Simulation summary

| Formula | Space group | Case | Method | Maximum host-atom displacement Δr_max [angstrom] |
|---|---|---|---|---|
| ZnTe | - | neutral interstitial zinc, 32-atom host supercell | DFT-PBE | 0.088 |
| tetragonal Ca2AsH | P4/mmm | neutral interstitial arsenic, 32-atom host supercell | DFT-PBEsol | 0.810 |
| rhombohedral ZnGePAs | R3m | neutral fluorine in an interstitial position, 28-atom host supercell | DFT-PBEsol | 0.205 |
| HfTiMo2Si4 | C2/m | neutral B interstitial, 32-atom cell | DFT (r2SCAN) | 0.269 |
| Pd | - | neutral carbon in an interstitial position, 27-atom host supercell | DFT-PBE | 0.047 |
| rhombohedral Ga2AsSb | R3m | neutral hydrogen in an interstitial position, 32-atom host supercell | DFT-PBEsol | 0.461 |
| rosiaite-type PbSb2O6 | - | neutral hydrogen in an interstitial position, 27-atom host supercell | DFT-PBE | 0.268 |
| tetragonal K2TaNbO6 | P4/mmm | neutral hydrogen in an interstitial position, 30-atom host supercell | DFT-PBEsol | 0.182 |
| orthorhombic CuIrAl | Pmmm | neutral carbon in an interstitial position, 24-atom host supercell | DFT-PBEsol | 1.128 |
| monoclinic Sc4AlInN6 | C2/m | neutral fluorine in an interstitial position, 48-atom host supercell | DFT (r2SCAN) | 0.586 |
| orthorhombic Hf2NbN3 | Immm | neutral hydrogen in an interstitial position, 30-atom host supercell | DFT-PBEsol | 0.104 |
| NbSSe | Pm | neutral H interstitial, 36-atom cell | r2SCAN+D3(BJ) | 0.131 |
| orthorhombic Ba3HfTi2O9 | Cmm2 | neutral copper in an interstitial position, 30-atom host supercell | DFT-PBEsol | 0.488 |
| hexagonal WC | P-6m2 | neutral B interstitial, under -1.5% of biaxial strain in the (0001) plane, 36-atom cell | DFT-PBEsol | 0.060 |
| hexagonal HfMoN2 | P-6m2 | neutral interstitial nitrogen, 36-atom host supercell | DFT-PBEsol | 0.661 |
| half-Heusler ScNiSb | F-43m | neutral Sc interstitial, 24-atom cell | DFT (r2SCAN) | 0.184 |
| monoclinic SnSi2O6 | C2 | neutral missing oxygen atom (site 3 of 3), 36-atom host supercell | DFT-PBEsol | 0.514 |
| NbMoS4 | R3m | neutral S interstitial, 24-atom cell | PBE+D3(BJ) | 1.020 |
| hexagonal Mg5In | P-62m | neutral interstitial indium, 36-atom host supercell | DFT-PBEsol | 2.607 |
| HfTa4C5 | C2/m | neutral N interstitial, 30-atom cell | DFT-PBEsol | 0.189 |
| TaSiC2 | P63mc | neutral Li interstitial, 32-atom cell | DFT-PBE | 0.127 |
| trigonal ZrTi2N3 | P-3m1 | neutral boron in an interstitial position, 24-atom host supercell | DFT-PBEsol | 0.434 |
| trigonal TiSnS3Se | P3m1 | neutral interstitial sulfur, 24-atom host supercell | PBE+D3(BJ) | 0.330 |
| hexagonal TaC | P63mc | neutral interstitial carbon, 36-atom host supercell | DFT-PBEsol | 1.550 |